[optB88-vdW] CuPtWNb in No. 25: near-Fermi-level density of states (DOS, window half-width ≈ 0.2 eV) = 0.707 states/eV per atom, average v_F = 3.874 10⁵ m/s
[DFT (r2SCAN)] RhTi5 in No. 12: near-Fermi-level density of states (DOS, window half-width ≈ 0.2 eV) = 1.333 states/eV per atom
[DFT-PBEsol] Sn2Ta in No. 181: near-Fermi-level density of states (DOS, window half-width ≈ 0.2 eV) = 0.505 states/eV per atom
[r²SCAN+rVV10] HfTi2CrN4 in No. 65, +1% uniaxial strain along [010]: near-Fermi-level density of states (DOS, window half-width ≈ 0.2 eV) = 0.423 states/eV per atom, spin polarization near the Fermi level = -5.46 %, largest local magnetic moment (spin contribution) = 2.352 Bohr magnetons
[LAK] AlAuHf2 in No. 139: near-Fermi-level density of states (DOS, window half-width ≈ 0.2 eV) = 0.792 states/eV per atom, average v_F = 4.221 10⁵ m/s
[SCAN] Ru: near-Fermi-level density of states (DOS, window half-width ≈ 0.2 eV) = 0.733 states/eV per atom, average v_F = 7.286 10⁵ m/s
[v2-sregTM] Au6PdMg in No. 139, -2.4% biaxial strain in the (001) plane: near-Fermi-level density of states (DOS, window half-width ≈ 0.2 eV) = 0.285 states/eV per atom
[DFT-PBEsol] NiCo2RuSi2 in No. 156: near-Fermi-level density of states (DOS, window half-width ≈ 0.2 eV) = 0.740 states/eV per atom, spin polarization near the Fermi level = -18.76 %, largest local magnetic moment (spin contribution) = 0.398 Bohr magnetons, E_MAE (easy axis > 0) = -0.015 meV/atom, MAE per unit volume (positive for easy-axis anisotropy) = -0.224 MJ/m³, orbital magnetic moment of the most magnetic element = 0.006 Bohr magnetons
[v2-sregTM] Ni2YB2 in No. 70, +2% uniaxial strain along [001]: near-Fermi-level density of states (DOS, window half-width ≈ 0.2 eV) = 0.603 states/eV per atom
[hybrid DFT (HSE06)] NiW in No. 51: near-Fermi-level density of states (DOS, window half-width ≈ 0.2 eV) = 0.564 states/eV per atom, average v_F = 4.652 10⁵ m/s
[DFT (r2SCAN)] Cu6Pt in No. 148, on the lattice of NiCu6: near-Fermi-level density of states (DOS, window half-width ≈ 0.2 eV) = 0.280 states/eV per atom, Hill-averaged shear modulus G_H = 69.52 GPa, Hill-averaged Young's modulus = 190.9 GPa, C11 = 375.9 GPa, C12 = 201.7 GPa, C13 = 174.6 GPa
[vdW-DF] Rh2Pt2Cu3 in C2/m, on the lattice of Co2Pt2Cu3: near-Fermi-level density of states (DOS, window half-width ≈ 0.2 eV) = 0.995 states/eV per atom
[DFT (r2SCAN)] A15 Mo3Si in Pm-3n, -4.5% uniaxial strain along [001] (remark: doubtful): near-Fermi-level density of states (DOS, window half-width ≈ 0.2 eV) = 0.468 states/eV per atom
[v2-sregTM] CuAg2In2 in P-3m1: near-Fermi-level density of states (DOS, window half-width ≈ 0.2 eV) = 0.249 states/eV per atom
[sX-LDA] SnBeLi2 in No. 216: near-Fermi-level density of states (DOS, window half-width ≈ 0.2 eV) = 0.026 states/eV per atom
[DFT (r2SCAN)] SmZn2Ge2 in I4/mmm, on the lattice of SmAg2Ge2: near-Fermi-level density of states (DOS, window half-width ≈ 0.2 eV) = 0.902 states/eV per atom, spin polarization near the Fermi level = 77.12 %, largest local magnetic moment (spin contribution) = 5.454 Bohr magnetons
[DFT-PBEsol] InMoNbC in No. 164: near-Fermi-level density of states (DOS, window half-width ≈ 0.2 eV) = 0.519 states/eV per atom
[MGGAC] D022 Al3Nb, +2.25% shear strain between [100] and [001]: near-Fermi-level density of states (DOS, window half-width ≈ 0.2 eV) = 0.148 states/eV per atom
[WC] Y3GeC in No. 221: near-Fermi-level density of states (DOS, window half-width ≈ 0.2 eV) = 0.439 states/eV per atom
[hybrid DFT (HSE06)] UPdSn in P6/mmm: near-Fermi-level density of states (DOS, window half-width ≈ 0.2 eV) = 0.552 states/eV per atom, relative energy vs. the P63/mmc polymorph = 296.6 meV/atom
[DFT (LDA)] NiPtCo3Ru5 in No. 99, on the lattice of Fe5Co3PtNi: near-Fermi-level density of states (DOS, window half-width ≈ 0.2 eV) = 1.315 states/eV per atom, spin polarization near the Fermi level = -16.03 %, largest local magnetic moment (spin contribution) = 0.833 Bohr magnetons
[DFT (r2SCAN)] Pb3ZnSe2Te2 in Pmm2, on the lattice of Hg3ZnSe2Te2: near-Fermi-level density of states (DOS, window half-width ≈ 0.2 eV) = 0.330 states/eV per atom
[DFT (r2SCAN)] cubic Laves phase Co2Nb, +1.5% uniaxial strain along [001]: near-Fermi-level density of states (DOS, window half-width ≈ 0.2 eV) = 1.484 states/eV per atom, strain energy E_s = 2.366 meV/atom, σ_uniaxial (tensile > 0) = 4.083 GPa
[hybrid DFT (HSE06)] Mo2Ca2NO5 in No. 123, on the lattice of Sr2Mo2NO5: near-Fermi-level density of states (DOS, window half-width ≈ 0.2 eV) = 0.192 states/eV per atom